First-principles data

formula  symmetry  case  theory  remark  result
Ga<sub>4</sub>TeSe<sub>2</sub>S  #8  (001) biaxial strain, ε = +2.4%  PBEsol  -  reciprocal of the direction-averaged inverse hole effective mass 0.307 mₑ
GaAl4P2Sb3  R3m  -  PBEsol  doubtful: the gap is so narrow that the bands may be inverted  reciprocal of the direction-averaged inverse hole effective mass 0.174 mₑ
CsPbBr<sub>2</sub>Cl  #123  (100) biaxial strain, ε = +0.8%  WC  -  reciprocal of the direction-averaged inverse hole effective mass 0.157 mₑ; E(ε) − E(0) 0.967 meV per atom; average in-plane normal stress (+ tensile, − compressive) 0.481 GPa
Na<sub>2</sub>TaO<sub>3</sub>  #12  -  PBEsol  -  reciprocal of the direction-averaged inverse hole effective mass 1.552 mₑ
Zr2N2S  P63/mmc  +1.5% shear strain between [1-100] and [11-20]  PBEsol  -  reciprocal of the direction-averaged inverse hole effective mass 0.448 mₑ
Y2GaN3  I4/mmm  -  r²SCAN  -  reciprocal of the direction-averaged inverse hole effective mass 0.399 mₑ
AlGa<sub>2</sub>P<sub>3</sub>  #119  -  mBJ  -  reciprocal of the direction-averaged inverse hole effective mass 0.330 mₑ
Mg<sub>2</sub>CdCaSe<sub>4</sub>  #8  -  PBE+D3(BJ)  doubtful  reciprocal of the direction-averaged inverse hole effective mass 1.523 mₑ
T2-MgAl<sub>2</sub>C<sub>2</sub>  #164  -  PBE  -  reciprocal of the direction-averaged inverse hole effective mass 0.611 mₑ
ordered WSe<sub>1.25</sub>Te<sub>0.75</sub>  #156  under uniaxial strain of -1% in the [1-100] direction  r2SCAN+rVV10  -  reciprocal of the direction-averaged inverse hole effective mass 0.997 mₑ
GeSiN<sub>2</sub>O  #8  under uniaxial strain of +3% in the [010] direction  LDA  -  reciprocal of the direction-averaged inverse hole effective mass 2.362 mₑ
Mg<sub>3</sub>Zn<sub>2</sub>Cd<sub>3</sub>Se<sub>8</sub>  #6  constrained to the Mg<sub>3</sub>Zn<sub>2</sub>Cd<sub>3</sub>S<sub>8</sub> lattice  LDA  -  reciprocal of the direction-averaged inverse hole effective mass 0.620 mₑ
InGaO3  R3c  +3% biaxial strain in the (0001) plane  GLLB-SC  -  reciprocal of the direction-averaged inverse hole effective mass 2.052 mₑ
ordered Mg<sub>0.4</sub>Zn<sub>0.6</sub>O  #166  external pressure of 3 GPa  r²SCAN  -  reciprocal of the direction-averaged inverse hole effective mass 1.238 mₑ
Sn<sub>2</sub>Pb<sub>2</sub>SSe<sub>3</sub>  #6  external pressure of 2 GPa  SCAN  -  reciprocal of the direction-averaged inverse hole effective mass 0.203 mₑ
NaP2BiSe6  P21  +1% biaxial strain in the (001) plane  revPBE+D3(BJ)  -  reciprocal of the direction-averaged inverse hole effective mass 1.301 mₑ
ordered Ge<sub>0.75</sub>Si<sub>0.25</sub>O<sub>2</sub>  #71  -  PBE  -  reciprocal of the direction-averaged inverse hole effective mass 1.339 mₑ
InBN<sub>2</sub>  #160  -  PBE  -  reciprocal of the direction-averaged inverse hole effective mass 0.240 mₑ
ordered GeS<sub>0.25</sub>Se<sub>0.75</sub>  #9  -  GLLB-SC  -  reciprocal of the direction-averaged inverse hole effective mass 0.791 mₑ
RbKBrI  P4/mmm  +3.6% biaxial strain in the (001) plane  revPBE+D3  -  reciprocal of the direction-averaged inverse hole effective mass 1.654 mₑ; E(ε) − E(0) 9.057 meV per atom; average in-plane normal stress (+ tensile, − compressive) 0.856 GPa
Sb<sub>6</sub>Se<sub>2</sub>Te<sub>7</sub>  #12  -  r2SCAN+D3(BJ)  -  reciprocal of the direction-averaged inverse hole effective mass 0.112 mₑ
ordered MgS<sub>0.6</sub>Se<sub>0.4</sub>  #160  -  PBE  -  reciprocal of the direction-averaged inverse hole effective mass 0.756 mₑ
LuYO<sub>3</sub>  #156  -  LDA  -  reciprocal of the direction-averaged inverse hole effective mass 0.798 mₑ; G<sub>H</sub> 57.89 GPa; polycrystalline Young's modulus (Hill) 156.2 GPa; elastic constant C<sub>11</sub> 293.0 GPa; elastic constant C<sub>12</sub> 173.7 GPa
SnSi4Ge5  Imm2  -  r²SCAN  -  reciprocal of the direction-averaged inverse hole effective mass 0.147 mₑ